Computed values

- monoclinic ZrO2 in P21/c, Ni on Zr's site, charge +2, spin 1, about C1 symmetry, nucleus: Ni with 6 O at 1.84 to 2.00 Å, part of the defect, 1.92 Å from the atom with the most spin: PBEsol on HSE06 geometries (remark: not checked against measurements; a lower, rearranged state exists) nickel-61 quadrupolar coupling constant C_Q 5.13 MHz
- β-Si3N4(0001) with 6.0 NH2 and 6.0 NH per nm², etch step (*N)2(*NH)Hf(NH2) + HF(g) → (*N)2(*NH)HfF + NH3(g) (HF replacing NH2; Hf in place of the reacting Si atom; the site also has a dative bond to *NH), 1.50 nm² cell: HSE06-D3(BJ)//r2SCAN+rVV10 (remark: the saddle covers only a later part of the step; the saddle may be that of another motion) calculated electronic gap of the thin slab model at the TS geometry, counting surface states 4.21 eV
- 4H-silicon carbide, N–vacancy defect pair (N_C–V_C), one C(h) and one C(k) site, total magnetic moment 0 μB in charge state +3 and 1 μB in charge state +2, metastable configuration for charge +2: r²SCAN (remark: the pair isn't bound at some charges; from an extrapolated curve; such barriers missed their lab check, and real ones can be far lower) E_b,n (classical, CC diagram, q = +3 before capture) 1.26 eV
- sinoite (disilicon dinitride oxide), Co-on-Si substitution, total magnetic moment 6 μB for q = +1 and 5 μB for q = 0: DD-r2SCAN (remark: such values missed their lab check) emission FWHM at 0 K for electron capture in charge state +1 0.53 eV